Calculated properties

## KBa4U3O12 (space group Im-3m)
r2SCAN+U results
U spin moment magnitude (with SOC): 0.77 Bohr magnetons

## orthorhombic Cr2S2IBr (space group Pmm2)
r2SCAN+rVV10 results
Cr spin moment magnitude (with SOC): 2.79 Bohr magnetons
net spin magnetisation including spin-orbit coupling: 6.00 μB per formula unit

## monoclinic Co2PdPt6 (space group C2/m)
r2SCAN results
Co spin moment magnitude (with SOC): 2.26 Bohr magnetons
Pd spin moment magnitude (with SOC): 0.27 Bohr magnetons
Pt spin moment magnitude (with SOC): 0.29 Bohr magnetons
net spin magnetisation including spin-orbit coupling: 6.22 μB per formula unit

## monoclinic CeCoPa2O8 (space group P2/m)
r2SCAN+U results
Co spin moment magnitude (with SOC): 2.61 Bohr magnetons

## tetragonal TiTaPd6 (space group P4/mmm)
r2SCAN results
Ti spin moment magnitude (with SOC): 0.73 Bohr magnetons

## monoclinic Mn2NbTe3 (space group P2_1/m)
r2SCAN+rVV10 results
Nb spin moment magnitude (with SOC): 1.11 Bohr magnetons

## orthorhombic NiIr2Pt (space group Pmm2)
r2SCAN results
Ni spin moment magnitude (with SOC): 0.49 Bohr magnetons
net spin magnetisation including spin-orbit coupling: 0.67 μB per formula unit

## monoclinic Ba3LaPu2O9 (space group C2/m)
r2SCAN results
Pu spin moment magnitude (with SOC): 2.95 Bohr magnetons

## Ti6Sn2C (space group P-3m1)
r2SCAN results
Ti spin moment magnitude (with SOC): 0.27 Bohr magnetons

## cubic Cs2YbCuCl6 (space group Fm-3m)
r2SCAN+rVV10 results
Yb spin moment magnitude (with SOC): 0.53 Bohr magnetons
Cu spin moment magnitude (with SOC): 0.26 Bohr magnetons
net spin magnetisation including spin-orbit coupling: 0.89 μB per formula unit

## cubic FrMo2O6 (space group Fd-3m)
r2SCAN+U results
Mo spin moment magnitude (with SOC): 0.32 Bohr magnetons
net spin magnetisation including spin-orbit coupling: 0.99 μB per formula unit

## monoclinic FrKMnBr4 (space group P2_1/m)
r2SCAN+U+rVV10 results
Mn spin moment magnitude (with SOC): 4.37 Bohr magnetons

## tetragonal BaFeIrP2 (space group I-4m2)
r2SCAN results
Fe spin moment magnitude (with SOC): 2.27 Bohr magnetons

## orthorhombic ScTiCo2Sb2 (space group Pmn2_1)
r2SCAN results
Co spin moment magnitude (with SOC): 0.26 Bohr magnetons
net spin magnetisation including spin-orbit coupling: 0.55 μB per formula unit

## orthorhombic Hf3Co2Cu (space group Cmmm)
r2SCAN results
Hf spin moment magnitude (with SOC): 0.22 Bohr magnetons
Co spin moment magnitude (with SOC): 1.47 Bohr magnetons
net spin magnetisation including spin-orbit coupling: 1.34 μB per formula unit

## trigonal Ce2H2IBr3 (space group P3m1)
r2SCAN+rVV10 results
Ce spin moment magnitude (with SOC): 0.93 Bohr magnetons

## orthorhombic Pu2NSCl2 (space group Pmc2_1)
r2SCAN+rVV10 results
N spin moment magnitude (with SOC): 0.25 Bohr magnetons
net spin magnetisation including spin-orbit coupling: 8.68 μB per formula unit

## orthorhombic Fe2Ni5Ir (space group Pbam)
r2SCAN results
Fe spin moment magnitude (with SOC): 3.19 Bohr magnetons
Ni spin moment magnitude (with SOC): 0.82 Bohr magnetons
Ir spin moment magnitude (with SOC): 0.60 Bohr magnetons
net spin magnetisation including spin-orbit coupling: 10.54 μB per formula unit

## tetragonal La2CoIr4P3 (space group P-4m2)
r2SCAN results
Co spin moment magnitude (with SOC): 2.04 Bohr magnetons
net spin magnetisation including spin-orbit coupling: 2.46 μB per formula unit

## Sr2YPtO6 (space group P21/c)
r2SCAN results
Pt spin moment magnitude (with SOC): 0.00 Bohr magnetons
net spin magnetisation including spin-orbit coupling: 0.00 μB per formula unit

## monoclinic BiMnFeAmO6 (space group P2_1)
r2SCAN+U results
Mn spin moment magnitude (with SOC): 2.74 Bohr magnetons
Fe spin moment magnitude (with SOC): 3.33 Bohr magnetons
Am spin moment magnitude (with SOC): 5.22 Bohr magnetons
net spin magnetisation including spin-orbit coupling: 1.17 μB per formula unit

## Ag2FeSn3Se8 (space group R-3m)
r2SCAN results
Fe spin moment magnitude (with SOC): 3.60 Bohr magnetons

## Bi2(O2)F6 (space group P21/c)
r2SCAN results
O spin moment magnitude (with SOC): 0.56 Bohr magnetons

## monoclinic Ba2PtPuO6 (space group C2/m)
r2SCAN+U results
Pt spin moment magnitude (with SOC): 0.30 Bohr magnetons
Pu spin moment magnitude (with SOC): 2.44 Bohr magnetons
O spin moment magnitude (with SOC): 0.11 Bohr magnetons
net spin magnetisation including spin-orbit coupling: 1.98 μB per formula unit

## tetragonal ScTi2W (space group P4/mmm)
r2SCAN results
Sc spin moment magnitude (with SOC): 0.48 Bohr magnetons
Ti spin moment magnitude (with SOC): 0.36 Bohr magnetons
W spin moment magnitude (with SOC): 0.18 Bohr magnetons
net spin magnetisation including spin-orbit coupling: 1.58 μB per formula unit

## monoclinic Ba2MnTaO6 (space group C2/c)
r2SCAN+U results
Mn spin moment magnitude (with SOC): 3.40 Bohr magnetons

## AlUTiO6 (space group P-31c)
r2SCAN+U results
U spin moment magnitude (with SOC): 0.86 Bohr magnetons

## monoclinic Eu2YbNbO6 (space group P2_1/c)
r2SCAN results
Eu spin moment magnitude (with SOC): 6.50 Bohr magnetons
Yb spin moment magnitude (with SOC): 0.46 Bohr magnetons
net spin magnetisation including spin-orbit coupling: 13.06 μB per formula unit

## monoclinic CuFeIO6 (space group Pc)
r2SCAN results
Cu spin moment magnitude (with SOC): 0.67 Bohr magnetons
Fe spin moment magnitude (with SOC): 3.84 Bohr magnetons

## UTeS (space group Pnma)
r2SCAN results
U spin moment magnitude (with SOC): 1.87 Bohr magnetons

## tetragonal CoGaSn (space group I4/mmm)
r2SCAN results
Co spin moment magnitude (with SOC): 0.45 Bohr magnetons

## rhombohedral CdNi2TeO6 (space group R3)
r2SCAN+U results
Ni spin moment magnitude (with SOC): 1.68 Bohr magnetons